Calculations on electrons in monoclinic GeAs (C2/m) with r2SCAN + spin-orbit coupling (remark: The undoped crystal's own electrons and holes change the coefficient by 10 μV/K or more up to 10¹⁹ per cm³ at 900 K, and the second set's often at heavier doping and lower temperature too. Those values hang on the gap, and on giving electrons and holes the same relaxation time. r2SCAN usually makes a gap too narrow. HSE06 gives these bands a gap of 0.93 eV) yield a largest ratio of power factor to scattering time at 300 K of 19 ×10¹⁰ W/(m K² s), a largest ratio of power factor to scattering time at 600 K of 55 ×10¹⁰ W/(m K² s) and a largest ratio of power factor to scattering time at 900 K of 98 ×10¹⁰ W/(m K² s).
With r2SCAN + spin-orbit coupling, we obtain for Hg2SnSiP4 (I-4) (remark: The undoped crystal's own electrons and holes change the coefficient by 10 μV/K or more up to 10¹⁸ per cm³ at 900 K, and the second set's often at heavier doping and lower temperature too. Those values hang on the gap, and on giving electrons and holes the same relaxation time. r2SCAN usually makes a gap too narrow. HSE06 gives these bands a gap of 1.17 eV) a ratio of a-axis electrical conductivity to relaxation time at 600 K without doping of 0.0024 ×10¹⁸ per Ω m s, a ratio of a-axis electrical conductivity to relaxation time at 900 K without doping of 0.058 ×10¹⁸ per Ω m s, an undoped electrical conductivity over relaxation time along the c axis at 600 K of 0.0024 ×10¹⁸ per Ω m s and an undoped electrical conductivity over relaxation time along the c axis at 900 K of 0.056 ×10¹⁸ per Ω m s.